{"compound": "densified glassy SiO2", "system": "reaction Si-O + H2O → Si-OH + H-O of one molecule with one Si-O bond, post-reaction structure for one scissile bond (1.62 Å, chosen for a low TS), attacked Si center bound to 4 O, leaving-group O to 2 Si at 138° to the scissile bond", "method": "r2SCAN+rVV10", "remark": "the glass is a bond-switching model", "partial charge of the attacked silicon from Bader analysis [e]": 3.26, "Bader charge of the leaving oxygen [e]": -1.45, "QTAIM charge of the molecule's O atom [e]": -1.45, "Bader charge on the transferred H atom [e]": 0.65}
{"compound": "vacuum-separated HfO2 (100) slab containing 8 cation planes and constructed from the tetragonal structure (space group P42/nmc)", "system": "hkl for a 3.6 × 3.6 × 5.2 Å cell, 1 O_ads (peroxo) per 37 Å² cell per side", "method": "LDA on r2SCAN+rVV10 geometries", "remark": "not checked against measurements; it may have no barrier to the lower form; rough, as the bare film leaves this phase; only metastable", "energy of the peroxide-bearing film minus that of the bare film and the O2 consumed, per added O [eV]": 0.357}
{"compound": "[Cu(OH)4]⁻ dissolved in water", "system": "SP-4 geometry, singlet spin state", "method": "ωB97M-V/SMD//B3LYP-D4 with no outer waters", "Cu IAO atomic charge [e]": 1.54, "average net charge per OH⁻ ligand from IAO population analysis [e]": -0.64, "most positive IAO partial charge among the hydrogen atoms [e]": 0.384}
{"compound": "bulk TiO2 crystal", "space_group": "I41/amd", "system": "etch reaction TiO2(s) + 4 Hhfac(g) → Ti(hfac)4(g) + 2 H2O(g)", "method": "RPBE//r2SCAN+rVV10", "remark": "only r2SCAN+rVV10 has a lab check's verdict", "overall reaction energy per removed atom [eV]": 0.89}
{"compound": "fifth transition state in the aqueous cleavage of the Si-N bond of Si(NH2)2(OH)-NHSiH3 (a cluster model of silicon nitride) by HF", "system": "3 further explicit waters, etchant at 1 mol/L, associative path; at this point: H transfer", "method": "B3LYP-D4/C-PCM", "length of the Si–N bond to the leaving group [Å]": 1.901, "unsigned wavenumber of the imaginary mode [1/cm]": 867}
{"compound": "the gas-phase ion-pair formation e⁻ + ZrF(OH)2 → Zr(OH)2⁺ + F⁻ + e⁻", "method": "CCSD(T)//ωB97X-D3(BJ)", "remark": "not checked against measurements", "reaction threshold energy from thermochemistry at 0 K [eV]": 9.82}
{"compound": "Mo-doped β-Ga2O3 (C2/m, 2.5% of Ga sites substituted, 9.5×10²⁰ cm⁻³)", "system": "ordered neutral dopants, site CN = 6 (O neighbors), undoped-host lattice (r2SCAN), w/o SOC", "method": "TASK on r2SCAN geometries", "remark": "not checked against measurements", "mean energy of the minority-spin Mo d level in the conduction band (above the valence band edge) [eV]": 6.43, "bottom of the minority-spin Mo d level in the conduction band (above the valence band edge) [eV]": 6.17, "top of the minority-spin Mo d level in the conduction band (above the valence band edge) [eV]": 6.75, "fractional occupation of the conduction-band Mo d level in the minority spin channel [%]": 0.0, "share on Mo of the minority-spin Mo d level in the conduction band [%]": 71}
{"compound": "Al2Lu", "space_group": "Fd-3m", "system": "interstitial Al", "method": "PBEsol + transition-state theory with r2SCAN vibrations", "remark": "the same calculation in r2SCAN missed its lab check on diffusion in compounds", "log10 of the defect diffusion coefficient in cm²/s at 300 °C": -4.2}
{"compound": "indium gallium zinc oxide (InGaZnO4)", "space_group": "P2/m", "system": "complex formed by fluorine at an interstitial site and fluorine at an interstitial site (F_i–F_i), Ga and Zn ordered in rows, charge -1, spin 1/2, about Cs symmetry, nucleus: O with 2 Ga at 1.91 Å and 1 Zn at 2.24 Å, part of the defect and with the most spin", "method": "r2SCAN on HSE06 geometries", "remark": "this charge is never the stable one", "quadrupolar coupling constant χ of oxygen-17 [MHz]": -12.1, "atomic spin population (Voronoi partitioning) [electrons]": 0.711}
{"compound": "the aqueous cleavage of the Si-Ge bond of SiF3-GeH3 (a cluster model of SiGe) by HF2⁻", "system": "3 further explicit waters, etchant at 1 mol/L, associative path", "method": "r2SCAN-D4/SMD//B3LYP-D4", "remark": "this method missed its lab check", "Gibbs free energy change ΔG from the free reactants to the 3rd intermediate (bond broken, central atom bearing a new group) at 25 °C [kJ/mol]": -16.4, "G(TS4) − G(separated reactants) at 25 °C (TS4 involving 2 H transfers) [kJ/mol]": -14.4}
{"compound": "loss of one Cl atom from adsorbed AlClI3 to the surface, forming AlI3* and Cl*, on Al-terminated CuAl2(001) (θ phase)", "method": "harmonic transition-state theory on RPBE//rev-vdW-DF2", "remark": "no saddle was found on the path", "common logarithm of the rate constant of the back reaction in s⁻¹ per site, at 300 °C and unit coverages": 9.2}
{"compound": "otherwise H-covered Si(001)-2×1, calculated in a cell of four dimers", "system": "reaction Cl* + H* → HCl(g) (recombinative desorption) at neighbouring atoms of two dimers in one row (Si-Cl and Si-H), surface cell area 1.18 nm²", "method": "transition-state theory on RPBE//r2SCAN+rVV10", "remark": "r2SCAN+rVV10 missed its lab check on barriers; a lower path may exist; the saddle may be that of another motion", "log k (base 10, s⁻¹), 400 °C": -6.6, "log k (base 10, s⁻¹), 600 °C": -1.7, "log k (base 10, s⁻¹), 800 °C": 1.4, "log k (base 10, s⁻¹), 1000 °C": 3.5}
{"compound": "surface dissociation step CH3C* + * → CH2C* + H* on N/Ti-terminated TiN(100)", "method": "RPBE//rev-vdW-DF2", "remark": "not checked against measurements", "ΔE of reaction with adsorbates at infinite separation [eV]": 0.61}
{"compound": "reaction TiBr4* + SiCl3* → TiBr3* + SiBrCl3* on Si/Ti-terminated C54-TiSi2(131) (axes a < b < c)", "method": "optB88-vdW//rev-vdW-DF2", "remark": "the same calculation in rev-vdW-DF2 missed its lab check; close to its periodic image, so may depend on the cell's size; further bonds break past the saddle; the top lies below the separated reactants or products", "Ea relative to separately adsorbed reactants [eV]": 1.31}
{"compound": "pristine Mo(110)", "system": "bis(tert-butylimido)bis(dimethylamido)molybdenum adsorbed on a full inhibitor layer of (dimethylamino)trimethylsilane (bound by SiMe3(NMe2) → SiC5H14N* + ½ H2; 2.0 per nm²), supercell area 1.54 nm², p_gas = 10 Pa", "method": "transition-state theory on optB88-vdW//r2SCAN+rVV10", "remark": "not checked against measurements; the inhibitors move aside, over an unknown barrier; with estimated vibrations", "common logarithm of the fraction of sites occupied by the intact molecule at equilibrium at 250 °C, disregarding reactions": -4.8}
{"compound": "thermal ALD, film: Mo3Si, starting surface: Mo3Si(110), Si-terminated, pulse sequence: MoF5, Si2H6", "system": "doses: 10 Pa for 2 s then 100 Pa for 10 s, with 5 s purges", "method": "a mean-field microkinetic model on RPBE//rev-vdW-DF2 (worse than guessing on published processes)", "remark": "this model missed its lab check; growth from the precursor alone may be false; some by-products' volatility is assumed; saturation is unsure, as dense layers rebuild the surface; no growth of Mo3Si; that may be false, as this functional puts deposition too far uphill", "net growth per cycle (GPC) of Mo at 100 °C [atoms/nm²]": 0.14, "net growth per cycle (GPC) of Si at 100 °C [atoms/nm²]": 0.28}
{"compound": "LiNbO3-type TaLiO3", "system": "substitutional boron impurity at the oxygen site (BO)", "method": "DFT-HSE06", "remark": "a further charge may be stable", "most positive stable charge state [e]": 5, "lowest thermodynamically stable charge state [e]": -3}
{"compound": "HfCl4 adsorbed on GaAs(100)-(2×2), ending in As dimers with one H each", "system": "coverage 0.78 per nm², intact", "method": "ωB97M-V//r2SCAN+rVV10", "remark": "not checked against measurements", "Ead (negative values indicate attraction to the surface) [eV]": -1.06}
{"compound": "an extra Na atom in organosilicate glass (SiCOH) with CH2 as a quarter of its bridges", "system": "charge 0, mean over cells' lowest sites", "method": "DFT-r2SCAN", "remark": "this method missed its lab check; the glass is a bond-switching model; charge or spin leaves the guest in some cells", "d_min(Na–X), X = any neighbouring atom [Å]": 2.47}
{"compound": "Ru", "space_group": "P63/mmc", "system": "Zr replacing Ru at the 1/3⟨11-20⟩(0001) edge dislocation, Burgers vector b = 1/3⟨11-20⟩, dislocation line ∥ ⟨1-100⟩, glide plane (0001), defect spacing along the line 9.3 Å", "method": "RPBE on PBEsol geometries", "remark": "the same calculation in r2SCAN missed its lab check in other metals", "Eb to the dislocation, positive if attractive [eV]": 1.99}
{"compound": "amorphous multicomponent oxide with In, Ga and Zn cations in a mole ratio of 4:2:3", "system": "O atom (bonded to 2 In and 2 Zn at 1.98 to 2.40 Å), defect-free, melt-quenched sample 4", "method": "r2SCAN with semicore states", "remark": "such values missed their lab check; a learned potential made the glass", "¹⁷O QCC (C_Q) [MHz]": -2.17}
{"compound": "electron-induced heterolytic cleavage SeHI → SeI⁺ + H⁻ in the gas phase", "method": "CCSD(T)//ωB97X-D3(BJ)", "remark": "not checked against measurements", "reaction threshold energy from thermochemistry at 0 K [eV]": 10.99}
{"compound": "Co(CH2CHCH) adsorbed on the Co/Si-terminated CoSi(100) surface", "method": "rev-vdW-DF2", "remark": "this method missed its lab check", "energy of formation from Co(s), CH4(g) and H2(g) [eV]": 3.09}
{"compound": "bare buckled-dimer Ge(100), p(2×2) cell, following bromine adsorption to 7.8 × 10¹⁴ cm⁻²", "system": "surface unit cell of 1.28 nm²", "method": "RPBE//r2SCAN+rVV10", "remark": "a rebuilt layer, which a real surface needn't reach; r2SCAN+rVV10 missed its lab check on level shifts", "E_vac(modified) − E_vac(unmodified), each relative to the potential deep in the slab [eV]": 1.12}
{"compound": "CH3C(CH2)OH/Rh(211)", "method": "r2SCAN+rVV10//rev-vdW-DF2", "remark": "the same calculation in rev-vdW-DF2 missed its lab check; the slab's lower magnetic state isn't used", "adsorption energy, with more negative values meaning stronger binding [eV]": -2.09, "formation energy referenced to gas-phase CH4, H2O and H2 [eV]": 1.64}
{"compound": "gas-phase reaction SiMe2F2 → SiMeF2 + Me", "method": "ωB97M-V//PBE0-D3(BJ)", "DH_298 (bond dissociation enthalpy) [kJ/mol]": 417.3, "Gibbs free energy change of the reaction at 298 K and 1 bar [kJ/mol]": 367, "Gibbs free energy change of the reaction at 500 K and 1 bar [kJ/mol]": 333, "Gibbs free energy change of the reaction at 700 K and 1 bar [kJ/mol]": 298}
{"compound": "amorphous multicomponent oxide with In, Ga and Zn cations in a mole ratio of 5:1:6", "system": "Ga atom (bonded to 4 O; 3.73 Å from the defect) at interstitial H (charge -1; as H on metal; nearest metals Zn at 1.6 Å, In at 2.0 Å, Zn at 3.0 Å, Ga at 3.1 Å and Zn at 3.2 Å)", "method": "DFT-r2SCAN", "remark": "not checked against measurements; a learned potential made the glass; usually not the lowest form at this charge; without the cell's charged background, about 0.2 eV higher per unit of positive charge; with the core hole its sign may differ", "Ga 1s binding energy shift without final-state effects, relative to the Ga average in the defect-free film [eV]": 0.23, "change in the atom's initial-state Ga 1s binding energy on introducing the defect [eV]": 0.03}
{"compound": "aqueous cleavage of the Si-N bond of Si(NH2)3-N(SiH3)2 (a cluster model of silicon nitride) by NH2OH (by its O)", "system": "3 extra explicit H2O, [etchant] = 1 M, associative pathway", "method": "LC-ωPBE-D3(BJ)/SMD//B3LYP-D4", "remark": "this method missed its lab check", "reactant-complex free energy at 25 °C, referenced to the free reactants [kJ/mol]": 19.0, "Gibbs free energy of the first transition state (Si-O bond formation) relative to the separated reactants at 25 °C [kJ/mol]": 68.6, "ΔG of the first intermediate (adduct) vs. separated reactants at 25 °C [kJ/mol]": -0.6, "Gibbs energy ΔG of transition state 2 (transfer of hydrogen) relative to the infinitely separated reactants at 25 °C [kJ/mol]": 29.4, "free energy of intermediate 2 (an adduct) with respect to the isolated reactants at 25 °C [kJ/mol]": 27.4, "Gibbs energy of the third activated complex (Si-O bond forming) minus the summed Gibbs energies of the individual reactants at 25 °C [kJ/mol]": 64.6}
{"compound": "a-In-Ga-O (cation ratio In:Ga = 1:5)", "system": "Ga atom (bonded to 4 O at 1.81 to 1.90 Å), defect-free, melt-quenched sample 1", "method": "r2SCAN with semicore states", "remark": "such values missed their lab check; a learned potential made the glass", "nuclear quadrupole coupling constant C_Q of ⁷¹Ga [MHz]": 23.3}
{"compound": "SiCl2I(a) → SiClI(a) + Cl(a) on the (110) face of CsCl-prototype RuSi terminated by both Ru and Si", "method": "r2SCAN+rVV10//rev-vdW-DF2", "remark": "the same calculation in rev-vdW-DF2 missed its lab check; the saddle has no imaginary mode on a rigid slab", "reaction barrier measured from the adsorbed reactant [eV]": 0.87}
{"compound": "gas-phase dissociative electron attachment e⁻ + Ir(PMe3) → Ir⁻ + PMe3", "method": "CCSD(T)//ωB97X-D3(BJ)", "remark": "not checked against measurements", "reaction threshold energy from thermochemistry at 0 K [eV]": 1.18}
{"compound": "wurtzite AlN", "system": "complex formed by a substitutional boron impurity at the aluminum site and a substitutional germanium impurity at the aluminum site (BAl–GeAl), minimum-energy configuration at every charge state", "method": "DFT-HSE06", "remark": "not checked against measurements", "ΔEf (q = -1, EF = E_VBM) at a hydrostatic volume change ΔV/V0 = -1.5% [meV]": 59, "ΔEf (q = -1, EF = E_VBM) at a hydrostatic volume change ΔV/V0 = +1.5% [meV]": -69, "ΔE_form (-2% biaxial strain, (001) plane, q = -1, EF at VBM) [meV]": 141, "ΔE_form (+2% biaxial strain, (001) plane, q = -1, EF at VBM) [meV]": -342, "ΔE_form (-1% strain, uniaxial stress ∥ [100], q = -1, EF at VBM, most stable orientation) [meV]": -80, "ΔE_form (+1% strain, uniaxial stress ∥ [100], q = -1, EF at VBM, most stable orientation) [meV]": -116}